DFT results

DFT-PBE gives GaAlAsSb [R3m] (-2% biaxial strain in the (10-10) plane) a strain energy of 8.076 meV/atom and a half-trace of the in-plane stress tensor (compression negative) of -2.481 GPa.